Simulation summary

the reaction Ir(CF3C(O)CC(CF3)O)(CO)2* → Ir(CO)2* + CF3C(O)CC(CF3)O* on Ir(111) by rev-vdW-DF2 (remark: this method missed its lab check; the barrier may be far too high, as the path may not begin at the reactant's lowest pose) -> activation energy from the adsorbed reactant 0.50 eV
substitutional Zr_Hf defect at the (100) 180° domain wall of Pca2_1 Hf$_{0.5}$Zr$_{0.5}$O$_2$, tetragonal pattern preserved, polar layers aligned, layered cation ordering alternating along c, charge state 0, defect at (0, 0, 0) in the nonpolar parent cell, one defect per 51 Å² of wall area, wall motion with O remaining inside its cation tetrahedron by HSE06 on r2SCAN+rVV10 geometries (remark: not checked against measurements; depends on the cell's width) -> DW migration barrier, defect-free, same wall area 0.297 eV
hydroxylated α-cristobalite SiO$_2$(101) with 4.9 single silanols per nm², reaction O-HfBr3* + NH3 → O-HfBr2(NH2)* + HBr (co-reactant's ligand exchange; following O-H* + HfBr4 → O-HfBr3* + HBr; the grafted Hf is bonded to one O and one OH of the surface), periodic surface cell, 1.63 nm² by transition-state theory on RPBE//r2SCAN+rVV10 (remark: r2SCAN+rVV10 missed its lab check on barriers; the products lie above the transition state) -> log₁₀ of the rate of crossing the barrier from the gas, per free site, in s⁻¹, at p = 1 Torr and T = 300 °C -6.9, log₁₀ of the rate of crossing the barrier from the gas, per free site, in s⁻¹, at p = 1 Torr and T = 400 °C -5.7, log10 of the surface reaction rate constant in s⁻¹, starting from the adsorbed state, at 100 °C -8.9, log10 of the surface reaction rate constant in s⁻¹, starting from the adsorbed state, at 200 °C -4.4, log10 of the surface reaction rate constant in s⁻¹, starting from the adsorbed state, at 300 °C -1.5, log10 of the surface reaction rate constant in s⁻¹, starting from the adsorbed state, at 400 °C 0.6
interstitial C at the Σ3 (111)[1-10] symmetric tilt grain boundary in bcc W, one C atom per 0.17 nm² of boundary, pulled along its normal at 0 K with the lateral lattice held, 30-site bicrystal 4.5 Å across at its narrowest with boundaries 14 Å apart, strain counted from the clean bicrystal's length, tension positive by GGA-PBEsol -> normal component of stress at 0% extension -3.2 GPa, normal component of stress at 3% extension 11.3 GPa, normal component of stress at 6% extension 22.5 GPa, normal component of stress at 9% extension 30.8 GPa, normal component of stress at 12% extension 36.6 GPa, normal component of stress at 15% extension 40.8 GPa
gaseous SnH(CF3), name: hydrido(trifluoromethyl)tin by binary-encounter-Bethe (BEB) theory on Hartree-Fock orbitals with an ωB97M-V threshold (remark: not checked against measurements) -> total electron ionization (EI) cross-section maximum 8.24 Å², electron energy at the peak of the ionisation cross section 88 eV
3-atom W cluster on Si(100)-(2×1):F with one F on each dimer atom, lowest-energy configuration found, surface reaction allowed by GGA-PBEsol (remark: the same calculation in r2SCAN+rVV10 missed its lab check; an atom lies within the surface; it reacts with the surface, and a lower structure may well be missing) -> binding energy per atom relative to isolated adatoms (positive = bound) 1.74 eV, E$_f$/atom, referenced to the bulk metal 2.18 eV, mean adsorption energy per atom relative to free atoms (positive = exothermic) 6.97 eV
amorphous InGaZnO4 of low density (4.75 g/cm³), O atom (bonded to 1 In, 1 Ga and 1 Zn at 1.85 to 2.12 Å), defect-free, quenched sample 5 by r2SCAN with semicore states (remark: such values missed their lab check; a learned potential made the glass) -> ¹⁷O quadrupole coupling C_Q (eQV_zz/h) 5.06 MHz
amorphous HfO2 with 6.7 OH per nm², reaction Ru(tmm)(CO)3 → Ru(tmm)(CO)2* + CO (Ru(tmm)(CO)3 = tricarbonyl(trimethylenemethane)ruthenium) at a full inhibitor layer of ethanol (bound by EtOH + OH* → C2H5O* + H2O; 5.9 per nm²), less one molecule per cell,, 1.19 nm² cell, gas at 10 Pa by transition-state theory on optB88-vdW//r2SCAN+rVV10 (remark: not checked against measurements; one patch of a glass that a learned potential made; with estimated vibrations) -> lg(r$_{net}$ / s⁻¹) per site, competing pathways excluded, T = 150 °C -20.9, lg(r$_{net}$ / s⁻¹) per site, competing pathways excluded, T = 250 °C -16.9, lg(r$_{net}$ / s⁻¹) per site, competing pathways excluded, T = 350 °C -14.1